According to r²SCAN+rVV10, Ta2WSnTe8 (P3m1) (remark: without LO-TO splitting) has a top optical phonon of 234 cm-1.

At the r2SCAN level, AuBaSi (#51) shows a density of 7.385 g/cm³, a mean distance to the nearest neighbour of 2.760 Å, a lattice constant a of 4.135 Å, a lattice constant b of 4.862 Å, a lattice constant c of 8.107 Å and a mean distance from the Ba site to its 14 nearest neighbours of 3.611 Å.

At the optB88-vdW level, Bi2LaLi3 (#164) (remark: doubtful: the gap is so narrow that the bands may be crossed or inverted) shows a theoretical smallest direct gap of 0.671 eV.

According to TPSS, Al2NiCo (#8) has a density of states within about 0.2 eV of the Fermi level of 0.535 states/eV per atom and a mean Fermi velocity of 3.341 10⁵ m/s.

At the rVV10 level, orthorhombic GeS (uniaxial strain ε = -1.6% along [001]) (remark: without LO-TO splitting) shows a top optical phonon of 306 cm-1.

At the LAK level, TiMnCoSn (F-43m) (-1.5% biaxial strain in the (001) plane) shows a volume of 13.9 Å³/atom.

At the PBEsol level, In2MgS4 (#111) (constrained to the MgIn2Se4 lattice) shows a lowest optical phonon at the zone centre (negative if imaginary) of 69.45 cm⁻¹.

At the rev-vdW-DF2 level, TaWMo2C4 (Pmm2) shows a density of states within about 0.2 eV of the Fermi level of 0.395 states/eV per atom.

According to PBEsol, LiLa2CuO2Te2 (P-4m2) has a volume of 20.1 Å³/atom.

According to optB88-vdW, Al4YLa3S12 (#6) (remark: doubtful: it includes the strain energy of another functional's geometry) has an energy of formation of -1.86 eV/atom.

According to optB86b-vdW, Bi2Zr2Sc4ON (#139) has a density of states within about 0.2 eV of the Fermi level of 0.876 states/eV per atom.

At the r2SCAN level, defect chalcopyrite CdAl2Te4 (I-4) shows a theoretical smallest direct gap of 2.199 eV.

At the PET-MAD-S 1.6+D3(BJ) (machine-learned potential) level, InAl3P4 (Amm2) (at 6 GPa) shows a volume of 20.1 Å³/atom.

At the PBEsol level, ordered PbS0.25Se0.5Te0.25 (#10) (ε_biax = -1.6% in the (001) plane) shows a volume of 28.6 Å³/atom.

According to AM05, ordered Cs0.5K1.5AuBi (#6) (remark: doubtful: it includes the strain energy of another functional's geometry) has an energy of formation of -0.36 eV/atom.

According to r²SCAN+D4, Zn2Ba2OSe2F2 (#139) has a static permittivity of 22.2.

According to r2SCAN, LiGaI4 (I-4) has a volume of 41.2 Å³/atom.

At the PBEsol level, BeCdZn2Te4 (R3m) shows an energy of formation of -0.34 eV/atom.

According to HSE06, In3AsS3 (Cm) (+3% uniaxial strain along [001]) has a theoretical smallest direct gap of 1.083 eV, an energy relative to the unstrained cell of 3.897 meV/atom and a uniaxial stress, positive in tension of 1.479 GPa.

According to LDA, CuNiAg2 (#123) (remark: doubtful: it includes the strain energy of another functional's geometry) has an energy of formation of 0.20 eV/atom.

At the PBEsol level, Fe5Al3 (Im-3m) shows a volume of 11.2 Å³/atom.

At the GFN1-xTB (tight binding) level, B2AsN (#115) (ε_biax = +1% in the (001) plane) shows a volume of 9.7 Å³/atom.

According to HISS, SiS2 (P3221) (at 1.5 GPa) has a lowest optical phonon at the zone centre (negative if imaginary) of 69.75 cm⁻¹.

At the r2SCAN level, Ca2Sr3BaO6 (#12) shows a highest zone-centre vibration of the computed cell of 419.0 cm⁻¹.